Simulation summary

PBE+D3 predicts that Ag at the Li position (Ag_Li) in BCLi (space group P63/mmc) (sublattice concentration 1/18) (remark: doubtful: it includes the strain energy of another functional's geometry) has a substitution energy E_sub of 2.97 eV. PBEsol predicts that the anti-CdCl2-type Cs2O (11-20) surface (space group R-3m) (10.3 Å slab) has a conduction band minimum below the vacuum level of 1.44 eV. Measurements on Cs2O (R-3m) find an electron affinity of 0.6 eV (n-type). vdW-DF2 gives the (11-20) surface of LaY (space group P3m1) (7.4 Å film) an average DOS within approximately ±0.2 eV of the Fermi level of 1.801 states/eV per atom. PBEsol predicts that perovskite GeMgO3 has a lowest optical phonon frequency at Γ (imaginary shown as negative) of -67.77 cm⁻¹, an average high-frequency dielectric constant of 4.053 and a n∞ (orientational average) of 2.013. As measured, GeMgO3 (phase not stated) has a refractive index of 1.759 (at 589 nm, greatest principal value). PBEsol gives Zn at the Cu position (Zn_Cu) in beta-AlCuO2 (25% Zn substitution) a unit-cell parameter a of 5.284 Å, a cell parameter along the b axis of 6.427 Å, a c of 5.230 Å, an average distance from the impurity site to the 4 nearest atoms of 2.068 Å and a ΔV/V (per-atom volumes) of 1.649 %. PBEsol predicts that Mo at the Nb position (Mo_Nb) in C2NNbZr2 (space group P-3m1) (sublattice concentration 1/4) has an average DOS within approximately ±0.4 eV of the Fermi level of 0.271 states/eV per atom. PET-OMat-S (machine-learned potential) predicts that a neutral N vacancy in zinc-blende GaN (space group F-43m) (32-atom cell, Ga-rich) has a ΔEf of 1.66 eV. HSE06 gives Na6MnCl8 (space group Fm-3m) a calculated bandgap energy of 5.23 eV. PBE+D3 predicts that K2Na5AgSe4 (space group Cm) (remark: doubtful: it includes the strain energy of another functional's geometry) has a KAg3Se2–KNa3Se2 mixing energy (C2/m endmembers as reference) of -46.73 meV/atom. PBEsol predicts that the ordered Cd0.5Zn0.5S (11-20) surface (space group P3m1) (7.9 Å slab) has a surface energy of 0.36 J/m^2. PBEsol gives the Al2Ga3InSb6 (10-10) surface (space group P31m) (19.7 Å slab) a calculated bandgap energy of 0.57 eV. r2SCAN+D3(BJ) predicts that AlIn2P3 (space group Cc) (remark: doubtful: it includes the strain energy of another functional's geometry) has a ΔEf of -0.47 eV atom⁻¹. PBEsol predicts that IrPd3 (space group P21/m) has an average DOS within approximately ±0.2 eV of the Fermi level of 1.562 states/eV per atom. PW91 gives FeMo2 (space group Fmmm) a total magnetic moment per atom of 0.72 μ_B/atom. LDA gives a two-dimensional crystal of molybdite (MoO3) (2 layers thick) a conduction band minimum below the vacuum level of 7.10 eV. Experiment gives MoO3 (Pnma) an electron affinity of 6.4 eV. r2SCAN predicts that the As3Ga2In2P (11-20) surface (space group R3m) (10.2 Å slab) has a conduction band minimum below the vacuum level of 4.11 eV. LDA predicts that Zn at the Al position (Zn_Al) in AlSnZr6 (space group Pm-3) (sublattice concentration 1/4) (remark: doubtful: it includes the strain energy of another functional's geometry) has a substitution energy E_sub of 0.61 eV. PBE gives NbO5Ta (space group Pmc21) a density ρ of 4.689 g/cm3, a mean NN distance of 1.862 Å, a unit-cell parameter a of 3.600 Å, a cell parameter along the b axis of 5.762 Å, a c of 12.08 Å and a mean interatomic distance between tantalum and its 5 nearest neighbouring atoms of 1.938 Å. RPBE predicts that Ti3CN2 (space group I4/mmm) has an average DOS within approximately ±0.2 eV of the Fermi level of 0.347 states/eV per atom. PBE predicts that CrGeMoSi (space group P21) has a minimum interatomic distance of 2.379 Å. SCAN predicts that the (110) surface of B2 ScRh (space group Pm-3m) (6.8 Å film) (remark: doubtful) has a work function Φ of 4.11 eV. LDA gives a two-dimensional crystal of FeS (space group P4/nmm) (1L nanosheet) a ΔEf of -0.65 eV atom⁻¹. PBEsol gives the Ge3LiSr2 (010) surface (space group Pnnm) (11.7 Å slab) a work function Φ of 2.50 eV. PBE gives the CoNiSiSn (110) surface (space group P4mm) (4.5 Å slab) a surface energy of 0.81 J/m^2. MACE-MPA-0 (machine-learned potential) gives the (100) surface of GdFe2Ge2 (space group I4/mmm) (6.0 Å film) a surface energy of 1.50 J/m^2. r2SCAN predicts that a neutral vacancy on the Cu sublattice (V_Cu) in Cu2NiZn (space group P4/mmm) (pure-element reservoirs, 32-atom supercell) has a ΔEf of 1.20 eV. PBEsol gives a (001)-oriented surface of maslovite (BiPtTe) (10.2 Å slab) an average DOS within approximately ±0.2 eV of the Fermi level of 0.482 states/eV per atom. PBE gives the (10-10) surface of PdCo2 (space group P-3m1) (6.8 Å film) a surface energy of 1.88 J/m^2. LDA gives CoFe2Ni (space group Pmmm) an average DOS within approximately ±0.4 eV of the Fermi level of 1.161 states/eV per atom, a spin polarization near EF of -35.79 % and a maximum spin magnetic moment on a single atom of 2.587 μB. PBEsol predicts that the HfNi3 (0001) surface (space group P63/mmc) (8.6 Å slab) (remark: doubtful: it includes the strain energy of another functional's geometry) has a surface energy of 2.34 J/m^2. PBEsol gives WHf3O8 (space group C222) (remark: doubtful) an average DOS within approximately ±0.4 eV of the Fermi level of 0.498 states/eV per atom. PBEsol gives AlBGaInP4 (space group Cm) a ΔEf of -0.21 eV atom⁻¹.